DFT results

Q: What does HSE06 give for one added water molecule (whole or as two hydroxyls) in amorphous In-Zn oxide (In:Zn = 2:1) (at a site beside a void where it rests at charge 0 as two hydroxyls, with O bonded to Zn at 2.00 Å, In at 2.17 Å, In at 2.56 Å, and O bonded to Zn at 1.93 Å, Zn at 1.98 Å, In at 2.55 Å) (remark: a learned potential made the glass; not checked against measurements, and a related check on crystals missed; one site in one model)?
A: The energy of the hydroxyl pair with respect to the undissociated molecule is -0.64 eV.

Q: What does LAK give for monoclinic molybdenum arsenide (Mo2As3) (C2/m) (r2SCAN-optimized geometry with lattice parameters b < c < a)?
A: The average Fermi velocity is 3.11 ×10⁵ m/s.

Task: estimate the transition-state theory on optB88-vdW//r2SCAN+rVV10 result for the reaction O-H* + MoO2Cl2 → O-MoO2Cl* + HCl at a full inhibitor layer of trimethoxy(propyl)silane (bound by Si(nPr)(OMe)3 + H* → SiC5H13O2* + CH4O; 2.8 per nm²), less one molecule per cell, on amorphous SiO2 with 4.1 OH per nm² (1.45 nm² cell, gas at 10 Pa) (remark: not checked against measurements; one patch of a glass that a learned potential made; the slab has a lower form; with estimated vibrations).
Answer: log10(r_net / s⁻¹) per site at 250 °C, competing reactions neglected 0.4, log10(r_net / s⁻¹) per site at 400 °C, competing reactions neglected 0.2 and log10(r_net / s⁻¹) per site at 550 °C, competing reactions neglected 0.1

Task: estimate the r²SCAN result for Mn on C's site in 3C-SiC (F-43m) (charge +2, 3 unpaired electrons, Mn relaxed off the site, like an interstitial beside a vacancy).
Answer: on-site IFC of Mn (softest axis) 14.2 eV/Å², on-site force constant of Mn along the intermediate principal axis 24.9 eV/Å² and on-site spring constant k_max of manganese in the direction of greatest stiffness 24.9 eV/Å²